Simulation summary

Formula, Symmetry, System, Method, Surface energy [J/m²]
GePt2Si, P2_1/m, "(010) surface plane, 7.3-Å-thick slab", PBEsol, 1.51